compound & method & longitudinal sound velocity [km s⁻¹] & S-wave velocity V$_S$ [km s⁻¹] & Debye temperature [K] & measured \\
\hline
3C-carborundum & revPBE+D3 & 12.1 & 7.67 & 1147 & longitudinal speed of sound 11.2 km/s (cubic), Debye temperature 1200 K (3C); SiC (phase not stated): transverse speed of sound 7600 m/s (ceramic, 1.8% porosity) \\